PBEsol predicts that the H impurity in a Σ13 [001](510) symmetric tilt boundary of BCC W (segregant areal density 1.3 nm^-2) (remark: the same calculation in r2SCAN missed its lab check) has a solute segregation energy from its most stable site in bulk W to the most favourable segregation site (negative for exothermic segregation) of -1.28 eV.